1. monoclinic YAgS2 (C2/m), (001) facet, slab thickness = 12.2 Å: PBEsol E_surf 1.0 J/m²
2. SrInN (P4/nmm), (100) surface, 3.8 Å film: PBEsol E_surf 0.7 J/m²